[PBE0-D3(BJ)] gaseous AgCp: r_min(Ag–C), centre to ligand = 2.159 Å, longest Ag-C bond length, centre to ligand = 3.427 Å, IAO partial charge of the central Ag atom = 0.52 e, QTAIM atomic charge q(Ag) at the central atom = 0.37 e